{"formula": "PtNi7B4", "sg": "Cmm2", "xc": "HSEsol", "calculated bandgap [eV]": 0.00}
{"formula": "MnAu3Ga", "sg": "P21/m", "xc": "DFT-HSE06", "calculated bandgap [eV]": 0.00}